First-principles data

| Compound | Case | Functional | Remark | Bond dissociation energy at 0 K [eV] |
|---|---|---|---|---|
| unimolecular decomposition of AlF(OH)₂(g) to Al(OH)₂(g) and F(g) | - | PBE0-D3(BJ)//ωB97X-D3(BJ) | not checked against measurements | 6.47 |
| the gas-phase dissociation PMe2 → PMe + CH3 | - | r2SCAN-D4//ωB97X-D3(BJ) | not checked against measurements | 2.72 |
| dissociation of gaseous IrH(PF₃)₃ into IrH(PF₃)₂ and PF₃ | - | ωB97M-V//ωB97X-D3(BJ) | not checked against measurements | 2.15 |
| gas-phase dissociation NEt2 → NEt + C2H5 | parent molecule: diethylaminyl radical | r2SCAN-D4//ωB97X-D3(BJ) | not checked against measurements | 2.92 |
| unimolecular decomposition of IrO₂H(g) to IrO₂(g) and H(g) | - | CCSD(T)//ωB97X-D3(BJ) | not checked against measurements; some of this molecule's thresholds have a large triples correction | 3.52 |
| gas-phase dissociation PH2(iPr) → PH(iPr) + H | - | B2GP-PLYP-D3(BJ)//ωB97X-D3(BJ) | not checked against measurements | 3.34 |
| gas-phase dissociation AsH2(tBu) → AsH(tBu) + H | - | ωB97M-V//ωB97X-D3(BJ) | not checked against measurements | 3.09 |
| the gas-phase dissociation Co(EtCp)H → CoH + EtCp | - | PBE0-D3(BJ)//ωB97X-D3(BJ) | not checked against measurements | 3.19 |
| the gas-phase dissociation TeOF → TeO + F | - | B2GP-PLYP-D3(BJ)//ωB97X-D3(BJ) | not checked against measurements | 3.57 |
| unimolecular decomposition of HNO(g) to NO(g) and H(g) | - | ωB97M-V//ωB97X-D3(BJ) | not checked against measurements | 1.98 |
| dissociation of gaseous Fe(C₂H₄)(CO)₄ into Fe(CO)₄ and C₂H₄ | - | r2SCAN-D4//ωB97X-D3(BJ) | not checked against measurements; the double hybrid and the other functionals disagree; a ground state's spin is unsure | 1.38 |
| gas-phase dissociation AlF3(PMe3) → AlF2(PMe3) + F | - | r2SCAN-D4//ωB97X-D3(BJ) | not checked against measurements | 6.93 |
| gas-phase dissociation TaCl4(dmae) → TaCl4 + dmae | dmae: 2-dimethylaminoethoxo | r2SCAN-D4//ωB97X-D3(BJ) | not checked against measurements | 4.64 |
| gas-phase dissociation Al(vinyl)Cl2 → AlCl2 + C2H3 | - | CCSD(T)//ωB97X-D3(BJ) | not checked against measurements | 3.95 |
| reaction SrS(g) → Sr(g) + S(g) | - | CCSD(T)//ωB97X-D3(BJ) | not checked against measurements | 3.31 |
| unimolecular decomposition of CoCl₂Br(g) to CoClBr(g) and Cl(g) | - | r2SCAN-D4//ωB97X-D3(BJ) | not checked against measurements | 2.57 |
| the gas-phase dissociation Me2O → CH2OMe + H | parent molecule: dimethyl ether | CCSD(T)//ωB97X-D3(BJ) | not checked against measurements | 4.08 |
| dissociation of gaseous GeCl₃(OCH₂CF₃) into GeCl₃ and OCH₂CF₃ | - | B2GP-PLYP-D3(BJ)//ωB97X-D3(BJ) | not checked against measurements | 3.73 |
| gas-phase dissociation Sn(OH)(OiPr) → Sn(OH) + OiPr | - | r2SCAN-D4//ωB97X-D3(BJ) | not checked against measurements | 3.47 |
| gas-phase dissociation GeHMe2Cl → GeHMe2 + Cl | - | B2GP-PLYP-D3(BJ)//ωB97X-D3(BJ) | not checked against measurements | 4.36 |
| unimolecular decomposition of InF₂Cl(g) to InFCl(g) and F(g) | - | r2SCAN-D4//ωB97X-D3(BJ) | not checked against measurements | 4.35 |
| unimolecular decomposition of Hf(O)H₂(g) to HfH₂(g) and O(g) | - | r2SCAN-D4//ωB97X-D3(BJ) | not checked against measurements | 8.02 |
| dissociation of gaseous SiF₂(OSiH₃) into SiF₂ and SiH₃O | - | ωB97M-V//ωB97X-D3(BJ) | not checked against measurements | 3.40 |
| unimolecular decomposition of CF₃CHFCHF₂(g) to CF₃CHFCHF(g) and F(g) | parent molecule: 1,1,1,2,3,3-hexafluoropropane | CCSD(T)//ωB97X-D3(BJ) | not checked against measurements | 5.00 |